Computed values

β-Ga2O3 in C2/m, Co substitutional on Ga, Ga sublattice position coordinated by 6 O atoms, mean separation 2.00 Å, total spin magnetization 0 μB (charge state 0), 1 μB (charge state -1), metastable state of the -1 defect by DD-r2SCAN (remark: the spin is unsure; a lower electronic state was found; the host also self-traps holes; such values missed their lab check) => luminescence band width at 0 K for capture of a hole by the defect with charge -1 0.66 eV
zinc-blende InP in F-43m, Cu on In's site, net spin 1 μB at charge -1 and 0 μB at charge -2 by DD-r2SCAN (remark: such values missed their lab check) => emission bandwidth at 0 K for electron capture by a center of charge -1 0.12 eV, luminescence band width at 0 K for capture of a hole by the defect with charge -2 0.11 eV